Computed values

Within DFT (LDA), Ta replacing Hf (TaHf) (next to 4 Al, 6 Hf and 2 Zr) in Hf$_{2}$ZrAl in Pmm2, No. 25 (1 in every 16 substituted) is found to have a N(E) within ~0.4 eV of E$_{F}$ of 0.891 states/eV per atom.
Cl replacing Se (ClSe) (site 6 of 6) in SnPt$_{3}$S$_{2}$Se$_{6}$ in P3m1, No. 156 (4.17% Cl doping) was studied in r2SCAN+D3(BJ), where its N(E) within ~0.4 eV of E$_{F}$ equals 0.139 states/eV per atom.
Ta$_{3}$Nb$_{2}$C$_{5}$ in Immm, No. 71 was studied in DFT-PBEsol (remark: doubtful), where its N(E) within ~0.4 eV of E$_{F}$ equals 0.325 states/eV per atom.
Y2InCu in P4/mmm was studied in DFT-PBEsol, where its N(E) within ~0.4 eV of E$_{F}$ equals 0.863 states/eV per atom, its Voigt–Reuss–Hill shear modulus equals 32.57 GPa, its VRH Young's modulus equals 84.61 GPa, its YCu–YIn mixing energy (Pm$\bar{3}$m endmembers as reference) equals 66.91 meV per atom, its Poisson's ratio from the Hill-averaged bulk and shear moduli equals 0.299 and its aggregate compressional wave velocity V$_{P}$ equals 4.227 km/s.